When Mg4LaY (F-43m) is calculated with mBEEF, the electronic DOS in a window of about ±0.2 eV centered on the Fermi energy is 0.859 states/eV per atom.

We ran DFT (LDA) on GePb4C (Cm) and found that its electronic DOS in a window of about ±0.2 eV centered on the Fermi energy is 0.329 states/eV per atom.

When tetragonal NiFeIr2 (I-4m2) is calculated with PBEsol+SOC, the electronic DOS in a window of about ±0.2 eV centered on the Fermi energy is 1.276 states/eV per atom, the highest spin magnetic moment among all atomic sites is 2.476 Bohr magnetons and the highest atom-resolved orbital moment mL in absolute value is 0.143 Bohr magnetons.

When AuAlSSe (Pm) (on the lattice of InAlSSe) is calculated with DFT (LDA), the electronic DOS in a window of about ±0.2 eV centered on the Fermi energy is 0.514 states/eV per atom.

When cubic RhSi2 (Fm-3m) is calculated with DFT (r2SCAN), the electronic DOS in a window of about ±0.2 eV centered on the Fermi energy is 0.313 states/eV per atom and the average Fermi velocity is 8.989 10⁵ m/s.

We ran DFT (PBEsol) on orthorhombic AlAgAu2 (Cmmm) (at the lattice parameters of Au2AgZn) and found that its electronic DOS in a window of about ±0.2 eV centered on the Fermi energy is 0.307 states/eV per atom, its average Fermi velocity is 9.164 10⁵ m/s, its Drude plasma energy ħω_p averaged over directions is 7.414 eV and its (ρλ)_avg over directions is 9.932 10⁻¹⁶ Ω m².

We ran DFT (LDA) on HgTe (P63/mmc) and found that its electronic DOS in a window of about ±0.2 eV centered on the Fermi energy is 0.462 states/eV per atom and its average Fermi velocity is 6.588 10⁵ m/s.

When tetragonal Ga2HgSc3 (P4/mmm) is calculated with rVV10, the electronic DOS in a window of about ±0.2 eV centered on the Fermi energy is 0.667 states/eV per atom.

We ran WC on BaCdAu2Zn (F222) and found that its electronic DOS in a window of about ±0.2 eV centered on the Fermi energy is 0.427 states/eV per atom.

In the lab, unstrained RhMn (tetragonal CuAu (L1_0) type, P4/mmm) shows an ordered moment of 2.3 μB (for Mn, 77 K, neutron diffraction). When cubic RhMn (Pm-3m) ((110) in-plane biaxial strain of +1.6%) is calculated with DFT (PBEsol), the electronic DOS in a window of about ±0.2 eV centered on the Fermi energy is 0.785 states/eV per atom, the average Fermi velocity is 3.958 10⁵ m/s, the spin polarisation near the Fermi level is 78.21 %, the highest spin magnetic moment among all atomic sites is 3.462 Bohr magnetons, the elastic strain energy is 8.063 meV/atom and the average in-plane stress (σxx + σyy)/2 (tensile > 0) is 5.689 GPa.

When hexagonal SnRe3Ge2 (P6/mmm) is calculated with vdW-DF-C09 (remark: doubtful), the electronic DOS in a window of about ±0.2 eV centered on the Fermi energy is 0.861 states/eV per atom.

When monoclinic BiMn3I3 (Pm) is calculated with DFT (LDA) (remark: not the ground state), the electronic DOS in a window of about ±0.2 eV centered on the Fermi energy is 0.980 states/eV per atom, the spin polarisation near the Fermi level is -80.96 % and the highest spin magnetic moment among all atomic sites is 4.232 Bohr magnetons.